DFT results

1. oxygen interstitial near the interface between orthorhombic Hf0.5Zr0.5O2(100) and amorphous SiO2, 0.8 Å into amorphous SiO2 from interface 2, bonded to 1 O + 1 Si at charge +2 and to 1 Hf + 2 Si at charge -2: TASK (remark: one site in one model; the same calculation in HSE06 missed its lab check) transition level above valence band of orthorhombic Hf0.5Zr0.5O2 (+1/0) 0.97 eV